DFT results

## ordered CdS0.5Te0.5 in P3m1
DFT (PBEsol) results
volume: 29.3 Å³/atom

## ordered SrHf0.5Zr0.5O3 in I4/m
DFT (PBE) results
lattice constant a: 5.797 Å
lattice constant c: 8.364 Å
density: 6.391 g/cm³
mean distance to the nearest neighbour: 2.197 Å

## theta-Al2O3 in C2/m, -4.5% biaxial strain in the (001) plane, other dimensions held
DFT (r2SCAN) results
hole mass (harmonic mean over directions): 3.861 m_e
energy relative to the unstrained cell: 60.74 meV/atom
mean in-plane stress, positive in tension: -24.17 GPa

## ordered Zr0.5Ti0.5SeTe in P2/m, biaxial ε_∥ = -0.8%, (001) plane
LAK results
calculated band gap: 0.00 eV

## MgCdHg2Te4 in Pmm2, -1.5% uniaxial strain along [001]
DFT (r2SCAN) results
longest distance from Hg to its first shell of neighbours: 2.852 Å
mean transverse strain: 0.600 %

## Na2In2GeS6 in Cc, +1.5% uniaxial strain along [100]
DFT (PBE) results
remark: doubtful
hole mass (harmonic mean over directions): 1.340 m_e

## Ge3SSe2 in Immm
PET-OMat-S (machine-learned potential) results
lowest optical phonon at the zone centre (negative if imaginary): -126.4 cm⁻¹

## ordered GaP0.25As0.25Sb0.5 in Pm, uniaxial strain ∥ [100]: +2.4%
DFT (PBEsol) results
energy relative to the unstrained cell: 2.820 meV/atom
uniaxial stress, positive in tension: 1.533 GPa

## Al3PAs2 in Imm2
DFT (PBEsol) results
lowest optical phonon at the zone centre (negative if imaginary): 91.90 cm⁻¹

## BaCr3O6 in C2/m
PBE+U results
largest spin moment on one atom: 2.910 μB

## Ti2TaNi2PdGe3 in Amm2, -0.75% biaxial strain in the (001) plane
vdW-DF results
volume: 15.3 Å³/atom

## PtSSe, sheet, on the lattice of SnSSe
DFT (r2SCAN) results
remark: doubtful
ionization potential: 6.56 eV